Calculations on La2HfO5 (space group Cmcm) with DFT-r2SCAN yield a C44 of 41.0 GPa, a C55 of 41.6 GPa and a C66 of 1.5 GPa. Calculations on W2O3(PO4)2 (space group P2_1/m) with DFT-r2SCAN yield a C11 of 94.3 GPa, a C12 of 42.6 GPa, a C13 of 17.2 GPa, a C22 of 290 GPa, a C23 of 28.6 GPa and a C33 of 121 GPa. With DFT-r2SCAN, we obtain for MoCo2Zn2 (space group Cmmm) (remark: elastically unstable) a C11 of 231 GPa, a C12 of 112 GPa, a C13 of 54.8 GPa, a C22 of 186 GPa, a C23 of 87.6 GPa and a C33 of 199 GPa. Calculations on CuZnMo2O8 (space group P1) with DFT-r2SCAN yield a C45 of 1.1 GPa, a C46 of -0.1 GPa and a C56 of 1.3 GPa. With DFT-r2SCAN, we obtain for La6Si7Br3 (space group Pmmn) a C44 of 31.6 GPa, a C55 of 32.5 GPa and a C66 of 48.2 GPa. With DFT-r2SCAN, we obtain for Sr3Ni2Sn3 (space group C2/m) a C11 of 66.4 GPa, a C12 of 39.2 GPa, a C13 of 12.5 GPa, a C22 of 100 GPa, a C23 of 24.5 GPa and a C33 of 66.7 GPa. With r²SCAN+U, we obtain for Ga2AlCrO6 (space group R3) a C15 of -19.7 GPa. With DFT-r2SCAN, we obtain for CaScSi3O8(OH) (space group P-1) a C44 of 63.1 GPa, a C55 of 29.4 GPa, a C66 of 47.0 GPa, a C14 of -1.8 GPa, a C15 of -7.1 GPa and a C16 of -17.8 GPa.